| compound | space group | case | method | remark | electron affinity (EA) [eV] | expt. |
|---|---|---|---|---|---|---|
| CsHSi2O5 | Pnma | (001) facet, top layer a half-occupied layer of H, then Cs, from the bulk band edges | HSE06 | - | 0.07 | - |
| rock-salt CsF | Fm-3m | (100) surface, ending in CsF over CsF, from the bulk band edges | HSE06 | - | -0.40 | - |
| Sm2SCl4 | C2/c | (110) facet, top layer Cl, then SmCl2, from the bulk band edges | r²SCAN | 4f levels left out | 2.74 | - |
| distorted infinite-layer CaFeO2 | - | (110) facet, top layer a half-occupied layer of Fe, then O, from the bulk band edges | HSE06 | - | 2.78 | - |
| barium rhodium silicide BaRh2Si9 | C2/c | (010) facet, top layer a half-occupied layer of Si, then Ba, from the bulk band edges | r²SCAN | - | 4.62 | - |
| K2NaInSb2 | Cmce | (110) surface, ending in K over Sb and In, from the bulk band edges | HSE06 | - | 2.64 | - |
| thallium tin bromide TlSn2Br5 | I4/mcm | (001) facet, top layer a half-occupied layer of Sn2Br, then 2 Br, from the bulk band edges | r²SCAN+rVV10 | - | 3.38 | - |
| C8H9CoNO6 | P-1 | (010) facet, top layer H, then H, O and H, from the bulk band edges | r²SCAN+rVV10 | - | 2.87 | - |
| Ba3P4O13 | P-1 | (2-10) facet, top layer O, then O (out of 3 O), 2 O (out of 3 O) and 3 O, from the bulk band edges | r²SCAN | - | 1.98 | - |
| bismuth tantalum oxide BiTa3O9 | P21/m | (10-2) facet, top layer 2 O, then 2 O and O, from the bulk band edges | HSE06 | - | 3.67 | - |
| PrPS4 | I41/acd | (213) facet, top layer S (out of PS), then 2 S (out of Pr2S2), S (out of 3 S), 2 S (out of 3 S), 2 Pr (out of Pr2S2), P (out of PS) and P3S3, from the bulk band edges | HSE06 | 4f levels left out | 3.82 | - |
| barium hafnium titanium oxide Ba8HfTi7O24 | I4mm | (100) facet, top layer Ba8O8, then HfTi7O16, from the bulk band edges | HSE06 | - | 0.38 | - |
| gamma-MnO2 | C2/m | (001) surface, ending in O over Mn, from the bulk band edges | r²SCAN+U | - | 6.63 | MnO2 (β, P42/mnm): electron affinity = 5.29 eV (pyrolytic, n-type, high vacuum after heat treatment) |
| CoP2O6 | C2/c | (001) facet, top layer 2 O, then O and P, from the bulk band edges | HSE06 | - | 4.48 | - |
| barium manganese niobium oxide Ba3MnNb2O9 | P-3m1 | (01-12) facet, top layer a half-occupied layer of O, then BaNbO, from the bulk band edges | r²SCAN+U | - | 2.36 | - |
| barium magnesium bismuth fluoride BaMgBiF | P4/nmm | (101) facet, top layer Bi, then MgF, from the bulk band edges | r²SCAN+rVV10 | - | 3.21 | - |